1. tetragonal Ca2HgNP (P4/mmm): DFT (r2SCAN) ΔE_f -0.67 eV per atom
2. rhombohedral GaAl2B2N5 (R3m), -1.5% biaxial strain in the (0001) plane: DFT (PBEsol) volume per atom 8.6 A^3/atom